Calculated properties

1. 4H-SiC, N$_\text{i}$-P$_\text{Si}$ associate, 4H polytype, charge +1, spin 1/2, on the quasi-cubic site of Si, about C1 symmetry, nucleus: C with 1 P at 1.79 Å and 3 Si at 1.88 to 1.95 Å, 2.7 Å from the atom with the most spin: hybrid DFT (HSE06) principal ¹³C hyperfine coupling constant of smallest magnitude 16.3 MHz, ¹³C hyperfine tensor eigenvalue with the second-largest absolute value 16.5 MHz, ¹³C hyperfine principal value A$_{zz}$ (largest in magnitude) 26.4 MHz, core-polarization correction to the ¹³C Fermi-contact hyperfine coupling -2.69 MHz